DFT results

| compound | symmetry | system | theory | remark | result |
|---|---|---|---|---|---|
| tetragonal Hf2CrIr | P4/mmm | - | hybrid DFT (HSE06) | - | volume 17 Å³ per atom |
| triclinic ordered Hg0.5Zn0.5Te | P1 | neutral tellurium vacancy (V_Te) (site 1 of 6), 24 atoms per supercell, pure elements as reference | hybrid DFT (HSE06) | - | defect formation energy 1.9 eV |
| tetragonal Au2Zn2In | I4/mmm | (100) surface plane, 9.2-Å-thick slab | hybrid DFT (HSE06) | - | computed band gap 0.0 eV |
| Pt2Ag | I41/amd | - | MACE-MPA-0 (machine-learned potential) | - | volume 17 Å³ per atom |
| trigonal potassium fluorogermanate | - | neutral oxygen in an interstitial position (O_i), 27-site supercell | DFT (PBEsol) | - | largest shift of a host atom 0.920 Å |
| monoclinic La2Ir2RuNi | C2/m | - | N12 | doubtful: the average over energy may be far from the value at the Fermi level itself, and can even change the other way | density of states within about 0.4 eV of the Fermi level 0.854 states/eV per atom |
| AuInBi | C2/m | - | OFR2 | - | density of states within about 0.4 eV of the Fermi level 0.373 states/eV per atom |
| BaSrHfZrO6 | F-43m | - | MS2 | doubtful: it includes the strain energy of another functional's geometry | energy of mixing from Ba2HfZrO6 and Sr2HfZrO6 in the Fm-3m structure 3.084 meV/atom |
| cubic SrPd4In | F-43m | - | MS1 | doubtful: it includes the strain energy of another functional's geometry | energy of formation -0.5 eV per atom |
| monoclinic Ag2Zn8Ga | C2/m | (100) surface plane, 20.1-Å-thick slab | PET-OMat-S (machine-learned potential) | - | surface energy 0.8 J/m² |
| trigonal NaInTiF6 | P312 | chlorine substituting for fluorine (Cl_F), site fraction 1/18 | r2SCAN+rVV10 | - | substitution energy 2.1 eV |
| cubic ZrRhZnIn | F-43m | tungsten substituting for zirconium (W_Zr), site fraction 1/8 | MACE-MPA-0 (machine-learned potential) | - | substitution energy 2.8 eV |
| triclinic ScAg5O9 | P1 | well-separated dopants | optB88-vdW | - | computed widest gap near the Fermi level 0.426 eV; computed gap between filled and empty levels 0.426 eV |
| ZrCuGa | F-43m | neutral Zr vacancy, 48-atom cell, from the pure elements | PET-MAD-S 1.6 (machine-learned potential) | - | defect formation energy 2.1 eV |
| Y4SiSe3 | I4/mmm | (100) surface, 5.7 Å film | DFT (PBEsol) | doubtful | density of states within about 0.2 eV of the Fermi level 0.404 states/eV per atom |
| tetragonal Zr2ZnIn | I4/mmm | - | PET-OMat-S (machine-learned potential) | - | volume 20 Å³ per atom |